Simulation summary

r²SCAN gives AgO [R-3] a largest site-resolved magnetic moment of 0.10 μ_B, a net magnetization of 0.02 T, an absolute DOS spin polarization at EF of 15 % and a ferromagnetic stabilization energy relative to the lowest competing magnetic order of 0.0 meV per magnetic atom.
r²SCAN predicts that Na₂MoTcO₆ [I4/m] has a largest site-resolved magnetic moment of 1.19 μ_B, a net magnetization of 0.00 T, an absolute DOS spin polarization at EF of 0.0 % and a ferromagnetic stabilization energy relative to the lowest competing magnetic order of -198 meV per magnetic atom.
r²SCAN gives CeUNi₂Al [Cmmm] (remark: the magnetic order is undecided) a largest site-resolved magnetic moment of 1.89 μ_B, a net magnetization of 0.29 T, an absolute DOS spin polarization at EF of 2 % and a ferromagnetic stabilization energy relative to the lowest competing magnetic order of 0.4 meV per magnetic atom.
GGA-PBE predicts that Cr₃Ru₅As₄ [Pm] has a largest site-resolved magnetic moment of 2.84 μ_B, a net magnetization of 0.14 T, an absolute DOS spin polarization at EF of 71 % and a ferromagnetic stabilization energy relative to the lowest competing magnetic order of -113 meV per magnetic atom.
r2SCAN+U gives Mn₇O₈ [Fm3̄m] a largest site-resolved magnetic moment of 4.24 μ_B, a net magnetization of 0.21 T and a ferromagnetic stabilization energy relative to the lowest competing magnetic order of -53 meV per magnetic atom.
r²SCAN predicts that CrH₃TeO₆ [R3] has a largest site-resolved magnetic moment of 2.39 μ_B, a net magnetization of 0.36 T and a ferromagnetic stabilization energy relative to the lowest competing magnetic order of 0.0 meV per magnetic atom.
r²SCAN predicts that rutile CoO₂ has a largest site-resolved magnetic moment of 0.55 μ_B, a net magnetization of 0.46 T, an absolute DOS spin polarization at EF of 98 % and a ferromagnetic stabilization energy relative to the lowest competing magnetic order of 33 meV per magnetic atom.
r2SCAN+U gives Cr₂AsO₆ [P4₂/mnm] a largest site-resolved magnetic moment of 2.15 μ_B, a net magnetization of 0.68 T, an absolute DOS spin polarization at EF of 100 % and a ferromagnetic stabilization energy relative to the lowest competing magnetic order of 30.4 meV per magnetic atom.
r²SCAN predicts that Ti₃NiAl₅ [Imma] has a largest site-resolved magnetic moment of 0.56 μ_B, a net magnetization of 0.19 T, an absolute DOS spin polarization at EF of 32 % and a ferromagnetic stabilization energy relative to the lowest competing magnetic order of 6 meV per magnetic atom.
r2SCAN+U gives VOF₂ [I4₁] a largest site-resolved magnetic moment of 0.78 μ_B, a net magnetization of 0.16 T and a ferromagnetic stabilization energy relative to the lowest competing magnetic order of 4 meV per magnetic atom.
r²SCAN gives CaVO3 [Pnma] a largest site-resolved magnetic moment of 0.71 μ_B, a net magnetization of 0.17 T and a ferromagnetic stabilization energy relative to the lowest competing magnetic order of 0.0 meV per magnetic atom.
r²SCAN predicts that Sr₁₁Re₄O₂₄ [I4₁/a] (remark: the magnetic order is undecided) has a largest site-resolved magnetic moment of 0.39 μ_B and a net magnetization of 0.04 T.